Simulation summary

gaseous CoF4⁺ (septet, cation of: cobalt tetrafluoride) was studied in B2GP-PLYP-D3(BJ)//ωB97X-D3(BJ) (remark: the triplet is spin-contaminated, so the true gap may differ much; a ground state's spin is unsure), where its electronic energy of the triplet relative to the septet equals 0.30 eV. gaseous Mo(EtCp)⁻ (septet, anion of: (ethylcyclopentadienyl)molybdenum) was studied in B2GP-PLYP-D3(BJ)//ωB97X-D3(BJ), where its electronic energy of the triplet relative to the septet equals 0.39 eV.